r²SCAN+rVV10 run on rhombohedral BiScSe3 (space group R3m, No. 160) finished: root-mean-square displacement of Bi along one axis at 298 K = 0.106 Å, root-mean-square displacement of Sc along one axis at 298 K = 0.095 Å, root-mean-square displacement of Se along one axis at 298 K = 0.097 Å
r²SCAN+SOC run on orthorhombic hafnium diphosphide (space group Pnma, No. 62), electron transport (remark: The undoped crystal's own electrons and holes change the coefficient by 10 μV/K or more up to 10²¹ per cm³ at 300 K, up to 10²¹ at 600 K and up to 10²¹ at 900 K, and the second set's often at heavier doping and lower temperature too. Those values, of which some even have their sign reversed, hang on the overlap, and on giving electrons and holes the same relaxation time. r2SCAN can close a real gap. HSE06 gives these bands no gap) finished: Seebeck coefficient α for a doping density of 1e+18/cm³ at 300 K = 1 μV K⁻¹, Seebeck coefficient α for a doping density of 1e+19/cm³ at 300 K = 2 μV K⁻¹, Seebeck coefficient α for a doping density of 1e+20/cm³ at 300 K = 2 μV K⁻¹
hybrid DFT (HSE06) run on rhombohedral Cu3VTe3S (space group R3m, No. 160), Mo-for-vanadium substitution (Mo_V) (remark: further charges may be stable) finished: charge-state transition level (+/0) referenced to the VBM = 0.40 eV, charge-state transition level (+/0) under the CBM = 0.64 eV, charge-state transition level (0/−) referenced to the VBM = 0.58 eV, charge-state transition level (0/−) under the CBM = 0.47 eV
r²SCAN+rVV10 run on triclinic HgIn2TeS3 (space group P1, No. 1) finished: V_zz(Hg) = -9.44 ×10²¹ V/m², EFG asymmetry parameter η at the Hg site = 0.22, modulus of the mercury nuclear quadrupole coupling e²Qq/h = 88.3 MHz, highest ν_NQR(Hg) = 44.5 MHz